Computed values

At the PET-OMat-S (machine-learned potential) level, a (1 0 0)-oriented surface of ordered YSc0.5In0.5N2 [I4/mmm] (slab thickness = 4.8 Å) shows a surface formation energy of 0.8 J/m2.
According to DFT-PBE, the (100) surface of GaAl4P5 [I-4] (13.1 Å film) has a surface formation energy of 1.5 J/m2.
According to MACE-MPA-0 (machine-learned potential), a (1 0 1)-oriented surface of WNi [P4/mmm] (slab thickness = 10.8 Å) has a surface formation energy of 2.5 J/m2.
According to SevenNet-l3i5 (machine-learned potential), a (1 1 0)-oriented surface of MnCoCuAl [P4mm] (slab thickness = 4.2 Å) (remark: not the ground state) has a surface formation energy of 1.4 J/m2.
At the DFT-r2SCAN level, a (11-20)-oriented surface of ordered Hg0.5Zn0.5S0.5Se0.5 [R3m] (slab thickness = 4.1 Å) (remark: doubtful: it includes the strain energy of another functional's geometry) shows a surface formation energy of 0.3 J/m2.
At the DFT-r2SCAN level, a (1 0 1)-oriented surface of Zr2Ni [I4/mcm] (slab thickness = 4.0 Å) shows a surface formation energy of 1.8 J/m2.
According to DFT-PBEsol, a (10-10)-oriented surface of cinnabar CdTe (slab thickness = 5.2 Å) has a surface formation energy of 0.2 J/m2.
According to DFT-PBEsol, the (010) surface of TaNb2WO8 [Cmm2] (10.5 Å film) has a surface formation energy of 1.3 J/m2.